Simulation summary

Q: What does PET-OMat-S (machine-learned potential) give for MnNiPI (space group P3m1, trigonal)?
A: The formation energy is -0.11 eV per atom.